First-principles data

[HSE06 on r2SCAN geometries] amorphous InGaZnO4 (cooled at 3 K/ps), O atom (bonded to 2 In and 2 Zn at 1.91 to 2.56 Å), defect-free, quenched sample 2 (remark: such values missed their lab check; a learned potential made the glass; the sign means little, as η is near 1): quadrupole coupling C_Q of ¹⁷O = 3.69 MHz
[HISS] zinc-blende GaAs (F-43m), Pt on Ga's site, net spin 0 μB at charge -1 and 1 μB at charge -2 (remark: the spin is unsure; a lower electronic state was found; such values missed their lab check): relaxation energy (charge -1, from the geometry of charge -2) = 0.29 eV, Huang Rhys factor (charge -1, from the geometry of charge -2) = 26, effective phonon energy (charge -1, along the -1/-2 configuration coordinate) = 11 meV, relaxation energy (charge -2, from the geometry of charge -1) = 0.20 eV, Huang Rhys factor (charge -2, from the geometry of charge -1) = 23, effective phonon energy (charge -2, along the -1/-2 configuration coordinate) = 9 meV
[RPBE on rescaled r2SCAN geometries] titanium aluminide (P4/mmm, #123), freestanding 0.46 nm (111) film, 2 atomic monolayers, 300 K, J ∥ [11-2], 4-atom cell indexing (remark: not checked against measurements; a lower magnetic state may have been missed): ballistic conductance per width (Fermi level shifted by -0.2 eV) = 3.26 G₀/nm, ballistic conductance per width (Fermi level shifted by -0.1 eV) = 3.83 G₀/nm, ballistic conductance per width (Fermi level shifted by +0.1 eV) = 4.27 G₀/nm, ballistic conductance per width (Fermi level shifted by +0.2 eV) = 4.38 G₀/nm
[rev-vdW-DF2] surface reaction SiF2CH3_ads → CH3_ads + SiF2_ads on tetragonal MoSi2(112), Si termination (remark: this method missed its lab check; only an estimate, as no saddle converged): activation barrier from the adsorbed reactant = 0.84 eV